Computed values

amorphous InGaZnO4, nearest metal to an H on metal at an O vacancy holding one H (charge +1) | HSE06 on r2SCAN geometries (remark: such values missed their lab check, which had only other elements; a learned potential made the glass; some sites aren't minima in HSE06; some sites include a lasting rearrangement of the glass) | absolute value of C_Q(¹¹⁵In), averaged over 9 In-occupied sites: 268 MHz | lowest absolute value of C_Q(¹¹⁵In) across 9 sites occupied by indium: 115 MHz | largest absolute ¹¹⁵In quadrupole coupling constant C_Q among 9 sites where the atom is In: 415 MHz | SD (1σ) of abs(C_Q) for ¹¹⁵In over 9 In sites: 98 MHz | size of the quadrupole coupling C_Q of ¹¹⁵In (mean over the 4 sites where it's bonded to 4 O and 1 H): 310 MHz | size of the quadrupole coupling C_Q of ¹¹⁵In (mean over the 4 sites where it's bonded to 5 O and 1 H): 198 MHz